Q: What does SOGGA give for a neutral vacant In site (Va_In) (site 2 of 2) in Ga3InSb4 (R3m, rhombohedral) (48-atom supercell, elemental reference states) (remark: doubtful: it includes the strain energy of another functional's geometry)?
A: The E_f is 1.44 eV.

Task: estimate the DFT-HSE06 result for a neutral vacant Cu site (Va_Cu) (site 2 of 2) in ZnCu6Pt (P4/mmm, tetragonal) (32-atom supercell, elemental reference states) (remark: doubtful: it includes the strain energy of another functional's geometry).
Answer: E_f 1.01 eV

Q: What does DFT (LDA) give for a neutral vacant In site (Va_In) (site 3 of 6) in AlIn6As2Sb5 (Cm, monoclinic) (42-atom supercell, elemental reference states) (remark: doubtful: it includes the strain energy of another functional's geometry)?
A: The E_f is 2.40 eV.

Q: What does DFT-HSE06 give for a neutral vacant Ta site (Va_Ta) in Sn4TaTi (I4/mcm, tetragonal) (24-atom supercell, elemental reference states) (remark: doubtful: it includes the strain energy of another functional's geometry)?
A: The E_f is 1.49 eV.

Task: estimate the r²SCAN+rVV10 result for a neutral vacant Fe site (Va_Fe) in Fe2HfGe (Fm-3m, cubic) (32-atom supercell, elemental reference states) (remark: doubtful: it includes the strain energy of another functional's geometry).
Answer: E_f 2.81 eV

Task: estimate the DFT-PBEsol result for a neutral Ti-on-Mo antisite in Ti3MoC4 (R-3m) (32-atom cell, from the pure elements).
Answer: E_f -1.91 eV

Task: estimate the DFT-r2SCAN result for a neutral vacant Se site (Va_Se) in CoPSe (P213, cubic) (48-atom supercell, elemental reference states).
Answer: E_f 3.62 eV

Task: estimate the DFT-HSE06 result for a neutral In antisite on the Se site (In_Se) (3-fold site) in In5Se8 (I-4m2, tetragonal) (supercell size: 26 atoms, chemical potential limit: Se-rich) (remark: doubtful: it includes the strain energy of another functional's geometry).
Answer: E_f 0.28 eV

Task: estimate the WC result for a neutral Ti interstitial in HfTi4N4 (I4/m) (36-atom cell, from the pure elements) (remark: doubtful: it includes the strain energy of another functional's geometry).
Answer: E_f 6.43 eV

Task: estimate the DFT-PBEsol result for a neutral vacant Se site (Va_Se) in a sheet of InSbSeTe2 (35-atom supercell, elemental reference states) (remark: doubtful).
Answer: E_f 1.76 eV

Q: What does DFT-r2SCAN give for a neutral Cd vacancy in CdIn2S2Se2 (C2) (35-atom cell, from the pure elements)?
A: The E_f is 4.00 eV.

Q: What does r²SCAN+rVV10 give for a neutral S interstitial in Pd3AgS4 (P42/m) (32-atom cell, from the pure elements)?
A: The E_f is 1.31 eV.

Task: estimate the DFT-r2SCAN result for a neutral Zr interstitial (Zr_i) in VZrSi2O7 (C2, monoclinic) (33-atom supercell, elemental reference states).
Answer: E_f 4.04 eV

Task: estimate the PET-OMat-S (machine-learned potential) result for a neutral vacant P site (Va_P) (next to 3 Al and 1 In) in Al5InP6 (C222, orthorhombic) (24-atom supercell, elemental reference states).
Answer: E_f 3.20 eV

Q: What does SevenNet-l3i5 (machine-learned potential) give for the neutral C interstitial (C_i) in Rh3Ti4 (R-3, rhombohedral) (supercell size: 28 atoms, chemical potential limit: Rh-rich)?
A: The E_f is -0.44 eV.

Task: estimate the DFT-HSE06 result for a neutral vacant Pd site (Va_Pd) (site 3 of 4) in Pd9MoMg2 (P4/mmm, tetragonal) (48-atom supercell, elemental reference states) (remark: doubtful: it includes the strain energy of another functional's geometry).
Answer: E_f 1.60 eV

Task: estimate the DFT (LDA) result for a neutral Si interstitial (Si_i) in SnSi6 (C2/m, monoclinic) (supercell size: 42 atoms, chemical potential limit: Sn-rich) (remark: doubtful: it includes the strain energy of another functional's geometry).
Answer: E_f 2.76 eV

Q: What does AM05 give for a neutral vacant Ru site (Va_Ru) (next to 4 Al and 4 Ti) in Al3Ru6TaTi2 (P-3m1, trigonal) (36-atom supercell, elemental reference states) (remark: doubtful: it includes the strain energy of another functional's geometry)?
A: The E_f is 2.71 eV.

Q: What does DFT (LDA) give for a neutral vacant Cu site (Va_Cu) (4-fold site) in Ga4Cu3La2Ge (P-4m2, tetragonal) (40-atom supercell, elemental reference states) (remark: doubtful: it includes the strain energy of another functional's geometry)?
A: The E_f is 0.73 eV.

Q: What does DFT (LDA) give for a neutral Li interstitial in Cd7ZnS8 (Imm2) (32-atom cell, from the pure elements) (remark: doubtful: it includes the strain energy of another functional's geometry)?
A: The E_f is -1.24 eV.

Q: What does optPBE-vdW give for the neutral O interstitial (O_i) in Zn2AuPt3 (P4/mmm, tetragonal) (24-atom supercell, elemental reference states) (remark: doubtful: it includes the strain energy of another functional's geometry)?
A: The E_f is 2.48 eV.

Task: estimate the DFT-HSE06 result for a neutral Cl vacancy in TlCdSbCl6 (P312) (27-atom cell, from the pure elements) (remark: doubtful: it includes the strain energy of another functional's geometry).
Answer: E_f 2.42 eV

Q: What does DFT-HSE06 give for a neutral vacant Si site (Va_Si) (site 1 of 2) in Mo2TiSi2C5 (R3m, rhombohedral) (40-atom supercell, elemental reference states) (remark: doubtful: it includes the strain energy of another functional's geometry)?
A: The E_f is 6.00 eV.

Q: What does DFT-r2SCAN give for a neutral vacant C site (Va_C) (site 2 of 2) in AlRuTi6C4 (P-6m2, hexagonal) (48-atom supercell, elemental reference states)?
A: The E_f is 1.99 eV.